DFT results

With r2SCAN+rVV10, we obtain for triclinic RbCuInBr$_{6}$ (P1) a hole effective mass m$_{h}$* at 8° from [010] of 5.2 m_0, a hole mass 19° off the bc-plane normal of 17 m_0 and a valence-band hole effective mass at an angle of 17° to c of 22 m_0.
With r2SCAN+rVV10, we obtain for tetragonal TiTaSe (P4/nmm) a number of electrons in occupied 3d states per Ti atom of 2.9, a barycentre of the filled part of the Ti 3d band referenced to the Fermi energy of -2.00 eV, a number of electrons in occupied 5d states per Ta atom of 4.0, a barycentre of the filled part of the Ta 5d band referenced to the Fermi energy of -1.71 eV, a number of electrons in occupied 4p states per Se atom of 4.5 and a barycentre of the filled part of the Se 4p band referenced to the Fermi energy of -4.25 eV.